At the DFT-LDA level, ordered ZnSe0.25Te0.75 (P-4m2, tetragonal) shows a calculated smallest direct gap of 0.933 eV.
At the GGA-PBEsol level, cubic cadmium sulfide (F-43m, cubic) shows a calculated smallest direct gap of 1.001 eV. As measured, it has a band gap of 2.42 eV (sphalerite, 298 K).